zinc-blende aluminium arsenide, tellurium-tellurium pair (Te_As–Te_As); HSE06 (remark: shallow levels aren't counted); highest stable charge state 2 e
monoclinic Y4Al2O9, aluminum antisite on the yttrium site, site 4e at 0.02 0.1 0.31, in the growth that favours it most; r2SCAN with HSE06 band edges (remark: further charges may be stable); defect formation enthalpy with the Fermi energy at midgap 1.98 eV
half-Heusler titanium cobalt antimonide in F-43m; r2SCAN with HSE06 band edges; p-type pinning energy E_pin(p) − E_VBM -0.03 eV; n-type doping limit (E_CBM − E_F) -0.31 eV
Fe2MnGe3 in Cmmm, neutral iron vacancy, Fe-rich; r²SCAN; formation energy before relaxation 1.13 eV; ΔM_tot 1.6 Bohr magnetons